Simulation summary

[HSE06 on r2SCAN geometries] In-Ga-Zn oxide (amorphous, 1:2:1 metal atomic ratio), Ga atom (bonded to 4 O at 1.81 to 1.89 Å) (the highest in coupling of 3 such), defect-free quenched configuration #4 (remark: such values missed their lab check; a learned potential made the glass): ⁷¹Ga C_Q = 19.5 MHz
[transition-state theory on CCSD(T)//PBE0-D3(BJ)] gas-phase reaction SiMe3(OiPr) → SiMe3(OH) + propene (remark: not checked against measurements): log10 of the high-pressure-limit unimolecular rate constant k∞ in s⁻¹ at 200 °C = -15.5, log10 of the high-pressure-limit unimolecular rate constant k∞ in s⁻¹ at 300 °C = -10.3, log10 of the high-pressure-limit unimolecular rate constant k∞ in s⁻¹ at 400 °C = -6.7
[r2SCAN+rVV10] GaMe3 adsorbed on bare Ge(100), with buckled dimers (p(2×2)), coverage 0.78 per nm², reacted: split into GaC2H6 (on Ge) and CH3 (on Ge), 1 Ga-C bond opened (remark: this method missed its lab check; other products may be lower): adsorption energy with surface reaction, referenced to the gas-phase molecule (exothermic negative) = -2.12 eV
[PBEsol ΔSCF on r2SCAN+rVV10 geometries] β-Si3N4(0001) with 6.0 NH2 and 6.0 NH per nm², S atom (in CH3O3S, which has no bond to the surface; bonded to 3 O and C; accepting an H bond from N) of reacted MeSO3H (split into CH3O3S (with no bond to the surface) and H (on N)), coverage 0.67 per nm² (remark: its lab check passed, but had no case like this; other products may be lower): binding energy Eb of the sulfur 2p3/2 level with respect to the vacuum level of the surface without adsorbates (calibrated to one measured line) = 171.46 eV
[r2SCAN+rVV10] α-cristobalite SiO₂(101) surface with 4.9 single silanol groups per nm², surface O atom (bonded to H and Si, and to Hf of the adsorbate; donating an H bond to O; 0.1 Å above the adsorbate-free surface's top heavy atom) beside the adsorbed product of the step O-Hf(NEtMe)3* + glycol → O-Hf(NEtMe)2(OCH2CH2OH)* + HNEtMe (earlier: Hf(NEtMe)4 binds at O-H and loses NEtMe as HNEtMe), surface concentration Γ = 0.61 nm⁻² (remark: the product may have lower forms): bond distance R(O–H) = 0.99 Å, bond distance R(O–Si) = 1.64 Å, O–Hf(ads) bond length = 2.43 Å, H···acceptor distance of the hydrogen bond donated to O = 1.74 Å
[rev-vdW-DF2//r2SCAN+rVV10] fluorinated m-HfO₂(1̄11) (18.3 F/nm²) with adsorbed HCOOH, molecular adsorbate, areal density 0.76 nm⁻² (remark: not checked against measurements; the surface is metastable, as it has a lower form; a bond of the surface opens): adsorption energy (negative if bound) = -1.04 eV
[r2SCAN+rVV10] atomic O adsorbed on GaN(0001), with three Cl for every four top Ga atoms, at an adsorbate coverage of 0.95 per square nanometre (remark: not checked against measurements; the slab has an unscreened polarization field; a bond of the surface opens): adsorption energy (negative if bound) = -2.51 eV, E_ads (vs. ½ O₂) = 0.32 eV
[transition-state theory on rev-vdW-DF2//r2SCAN+rVV10] AlN(0001) with 3/4 ML NH₂ and 1/4 ML NH₃ on the top-layer Al atoms, reaction RuCpEt(CO)2 → Ru(C5H5)Et(CO)* + CO (RuCpEt(CO)2 = dicarbonyl(cyclopentadienyl)(ethyl)ruthenium), supercell area 1.00 nm², p_gas = 10 Pa (remark: this method missed its lab check on sticking probabilities; a lower path may exist; the polar slab has an unscreened field): log10(net TOF / s⁻¹) at 150 °C, without competing reactions = -20.4, log10(net TOF / s⁻¹) at 250 °C, without competing reactions = -16.5, log10(net TOF / s⁻¹) at 350 °C, without competing reactions = -13.9, log10(net TOF / s⁻¹) at 450 °C, without competing reactions = -11.9
[transition-state theory on rev-vdW-DF2//r2SCAN+rVV10 (no better than guessing on published processes)] bare Mo(110) vs. amorphous Si₃N₄, NH₂ and NH densities 4.3 and 4.3 nm⁻², initial uptake of Mo(C6H6)2 with no inhibitor, precursor pressure of 10 Pa (remark: this method missed its lab check on sticking probabilities; first steps on ideal surfaces, not a film's selectivity; one patch of a glass that a learned potential made; the limits are for a further step that takes 1 s or no time; the slab has a lower form; this approach missed its lab check on selectivity; uptake on Mo(110) may be too high; uptake on Si3N4 may be too low): lower bound on the orders of magnitude by which uptake is faster on Mo(110) than on Si₃N₄ at 150 °C = 18.0, lower bound on the orders of magnitude by which uptake is faster on Mo(110) than on Si₃N₄ at 250 °C = 15.6, lower bound on the orders of magnitude by which uptake is faster on Mo(110) than on Si₃N₄ at 350 °C = 13.9, log10(uptake rate on Mo(110) / uptake rate on Si₃N₄) at 150 °C, upper limit = 21.6, log10(uptake rate on Mo(110) / uptake rate on Si₃N₄) at 250 °C, upper limit = 18.3, log10(uptake rate on Mo(110) / uptake rate on Si₃N₄) at 350 °C, upper limit = 16.0
[r2SCAN+rVV10] OH-covered bixbyite-type Y₂O₃(111) with 3.1 nm⁻² bridge-bonded OH, after one-for-one Cl-for-OH exchange of 3.1 OH nm⁻², surface unit cell of 1.94 nm²: q_Y from Bader analysis before modification, averaged over surface Y that will bond to 1 added Cl = 2.22 e, Q_Bader (mean, after modification) of surface Y bonded to 1 added Cl = 2.21 e, initial mean bond distance to back-bonded O neighbors, intact bonds, for surface Y that takes up 1 added Cl = 2.277 Å, average length of the unbroken Y–O back bonds after surface modification, for surface Y atoms with 1 added Cl attached = 2.268 Å
[r2SCAN+rVV10] wz-GaN with a cation-site In concentration of 8.33%, film orientation (0001), -1% biaxial strain, Ga₄₄In₄N₄₈ simulation cell, one quasi-random structure (remark: this method missed its lab check): ε∞ perpendicular to c = 5.47, ε∞,∥ = 5.72
[r2SCAN meta-GGA] t-ZrO₂:Dy (P42/nmc) with 18.8% Dy on the cation sublattice and 4.69% charge-compensating V_O on the O sublattice, unstressed, disorder represented by a single Zr₂₆Dy₆O₆₁ quasirandom cell (remark: the same calculation in r2SCAN+rVV10 missed its lab check; the tetragonal cell is distorted, and is tetragonal only on average; nearer to cubic than to tetragonal): mean strain-clamped static permittivity, electronic plus ionic = 33.7, ε_min^S (static, smallest principal value) = 30.2, middle eigenvalue of the static dielectric tensor at fixed strain = 34.0, largest principal static dielectric constant at fixed strain = 37.0